Calculated properties

[r2SCAN] B at the symmetric Σ9 (114)[1-10] tilt GB in Ir (fcc), interstitial, 3.19 solute atoms per nm² (remark: a lower structure may exist): closest B-Ir approach = 2.06 angstrom, QTAIM (Bader) atomic charge of the B solute = 0.45 e, expansion normal to the boundary relative to the clean boundary = 0.11 angstrom